{"formula": "CoZr6Ge2", "sg": "P-62m, no. 189", "xc": "DFT-r2SCAN", "germanium 4p occupation number per atom": 3.1, "occupied Ge 4p band center relative to the Fermi level [eV]": -2.60}
{"formula": "Ru2VTi3", "sg": "P4/mmm, no. 123", "xc": "DFT-r2SCAN", "titanium 3d occupation number per atom": 2.8, "occupied Ti 3d band center relative to the Fermi level [eV]": -2.26, "vanadium 3d occupation number per atom": 3.9, "occupied V 3d band center relative to the Fermi level [eV]": -1.69, "ruthenium 4d occupation number per atom": 7.4, "occupied Ru 4d band center relative to the Fermi level [eV]": -2.95}
{"formula": "Tm6FeSb2", "sg": "P-62m", "xc": "r²SCAN+rVV10", "antimony 5p occupation number per atom": 3.8, "occupied Sb 5p band center relative to the Fermi level [eV]": -3.18}
{"formula": "In2CuPd8", "sg": "C2/m, no. 12", "xc": "DFT-r2SCAN", "palladium 4d occupation number per atom": 9.4, "occupied Pd 4d band center relative to the Fermi level [eV]": -2.56, "copper 3d occupation number per atom": 9.8, "occupied Cu 3d band center relative to the Fermi level [eV]": -1.98, "indium 5s occupation number per atom": 1.0, "occupied In 5s band center relative to the Fermi level [eV]": -6.42}
{"formula": "Ga11CuCo4", "sg": "P2/m, no. 10", "xc": "DFT-r2SCAN", "cobalt 3d occupation number per atom": 8.0, "occupied Co 3d band center relative to the Fermi level [eV]": -2.31, "copper 3d occupation number per atom": 9.7, "occupied Cu 3d band center relative to the Fermi level [eV]": -3.18, "gallium 4s occupation number per atom": 1.1, "occupied Ga 4s band center relative to the Fermi level [eV]": -6.69}
{"formula": "RbKGa2F8", "sg": "I-4", "xc": "DFT-r2SCAN", "rubidium 4p occupation number per atom": 6.0, "Rb 4p-band center vs. VBM (occupied states) [eV]": -5.65, "potassium 3p occupation number per atom": 6.0, "K 3p-band center vs. VBM (occupied states) [eV]": -8.47, "gallium 4s occupation number per atom": 0.4, "Ga 4s-band center vs. VBM (occupied states) [eV]": -3.80}
{"formula": "GaPdYLa", "sg": "Amm2, no. 38", "xc": "DFT-r2SCAN", "lanthanum 5d occupation number per atom": 2.2, "occupied La 5d band center relative to the Fermi level [eV]": -1.83, "lanthanum 4f occupation number per atom": 0.2, "occupied La 4f band center relative to the Fermi level [eV]": -1.64, "yttrium 4d occupation number per atom": 1.8, "occupied Y 4d band center relative to the Fermi level [eV]": -1.70}
{"formula": "HfAg2Ba2Se5", "sg": "C2/m, no. 12", "xc": "r²SCAN+rVV10", "silver 4d occupation number per atom": 9.9, "Ag 4d-band center vs. VBM (occupied states) [eV]": -3.86, "barium 5p occupation number per atom": 6.0, "Ba 5p-band center vs. VBM (occupied states) [eV]": -12.86, "hafnium 5d occupation number per atom": 2.6, "selenium 4p occupation number per atom": 5.0}